{"formula": "L12 AuCu3", "case": "Pt_{Cu} center, 1 in 24", "xc": "DFT-r2SCAN", "average DOS within approximately ±0.4 eV of the Fermi level [states/eV per atom]": 0.280}
{"formula": "Hf3Cu", "sg": "P4/mmm", "case": "(110) surface, 6.6 Å film", "xc": "DFT-HSE06", "average DOS within approximately ±0.2 eV of the Fermi level [states/eV per atom]": 1.110}
{"formula": "Zr6CuAs2", "sg": "P-62m", "case": "(10-10) facet, 12.8 Å film", "xc": "optPBE-vdW", "electron work function [eV]": 3.82}
{"formula": "CaCoTeO5", "sg": "C2/c", "xc": "DFT-PBEsol", "magnetic moment [μB per atom]": 0.38}
{"formula": "beta-CuCNS", "sg": "R3m", "case": "Al_{Cu} center, 1 in 8", "xc": "AM05", "remark": "doubtful: it includes the strain energy of another functional's geometry", "substitution energy [eV]": 1.37}
{"formula": "SrMnZrN3", "sg": "P2_1/m", "xc": "DFT-HSE06", "calculated bandgap energy [eV]": 0.00}
{"formula": "FeCo2Pt", "sg": "P4/mmm", "case": "Pd_{Co} center, 1 in 16", "xc": "DFT-r2SCAN", "average DOS within approximately ±0.4 eV of the Fermi level [states/eV per atom]": 0.675, "near-EF spin polarization [%]": -64.51, "total spin magnetic moment of the cell [Bohr magnetons]": 56.4, "maximum atom-resolved spin moment [Bohr magnetons]": 3.235}
{"formula": "Rh5Zn4Si", "sg": "P4/mmm", "xc": "r2SCAN+D3(BJ)", "E_f [eV atom⁻¹]": -0.59}